Computed values

1. Ca4Sn2S3O5 in Pm, #6, +0.5% (001) biaxial strain: HSE06 lattice constant a 6.690 Å, lattice constant b 3.484 Å, lattice constant c 10.88 Å, density 3.877 g/cm³, mean distance to the nearest neighbour 2.264 Å, shortest distance from Ca to its first shell of neighbours 2.254 Å
2. Sb2Si3S9 in P63/m, #176, +1% (0001) biaxial strain: r²SCAN+D3(BJ) lattice constant a 8.493 Å, lattice constant c 11.58 Å, density 2.830 g/cm³, mean distance to the nearest neighbour 2.169 Å, shortest distance from Sb to its first shell of neighbours 2.484 Å, longest distance from Sb to its first shell of neighbours 2.484 Å
3. Ge5C7 in Cm, #8: r²SCAN lattice constant a 10.44 Å, lattice constant b 3.001 Å, lattice constant c 9.319 Å, density 5.540 g/cm³, mean distance to the nearest neighbour 1.777 Å, β of the conventional cell 113.3 °
4. Mo4Rh8Co3Ni in Cm, #8, +2% (010) biaxial strain: PBEsol lattice constant a 10.86 Å, lattice constant b 8.336 Å, lattice constant c 5.466 Å, density 11.19 g/cm³, mean distance to the nearest neighbour 2.590 Å, shortest distance from Mo to its first shell of neighbours 2.568 Å